Calculated properties

O vacancy with 2 H atoms added near the interface between amorphous HfO2 and monolayer MoS2, 1.1 Å into the amorphous HfO2 from interface 1 | r2SCAN+rVV10 (remark: one site in one model; the defect moves or rebonds away from this site; a lower structure may be missing; not checked against measurements) | binding energy (positive if bound) relative to 2 separate atoms of interstitial H 5.4 Å into the amorphous HfO2 (Fermi level at the CBM of monolayer MoS2) -1.12 eV